Compound & Case & Functional & Remark & Ruthenium 3d5/2 electron binding energy below the Fermi level after calibration against a single experimental peak [eV] & Ru 3d5/2 binding energy shift relative to the substrate peak [eV] \\
\hline
(2×2)-O/Ru(0001) (0.25 ML, hcp hollow) & surface Ru atom (bonded to O and 9 Ru, and to Cl of the adsorbate; 1.1 Å below the adsorbate-free surface's top heavy atom; one of 2 alike) beside intact adsorbed TaCl5, surface coverage 0.99 nm⁻² & PBEsol ΔSCF on r2SCAN+rVV10 geometries & its lab check passed, but had no case like this & 280.14 & 0.14 \\